rhombohedral Fe1 Na1 O3 (R-3, rhombohedral) / r²SCAN / max. atomic moment 2.31 μ_B / spontaneous magnetization 0.00 T / ferromagnetic stabilization energy relative to the lowest competing magnetic order -101 meV per magnetic atom
zinc-blende cobalt(II) oxide / r2SCAN+U+rVV10 / max. atomic moment 2.43 μ_B / spontaneous magnetization 0.00 T / ferromagnetic stabilization energy relative to the lowest competing magnetic order -95.2 meV per magnetic atom; vs expt.: CoO (NaCl type, Fm-3m): ordered moment 3.8 μB (for Co, extrapolated to 0 K)
orthorhombic copper ferrite (Imma, orthorhombic) / r2SCAN+U / max. atomic moment 3.92 μ_B / spontaneous magnetization 0.00 T / ferromagnetic stabilization energy relative to the lowest competing magnetic order -181 meV per magnetic atom; vs expt.: CuFe2O4 (I41/amd): saturation magnetisation 0.17 T (298 K, slow-cooled)
monoclinic Co1 O4 Ta1 (P21/c, monoclinic) / r2SCAN+U+rVV10 / max. atomic moment 2.97 μ_B / spontaneous magnetization 0.00 T / ferromagnetic stabilization energy relative to the lowest competing magnetic order -86.9 meV per magnetic atom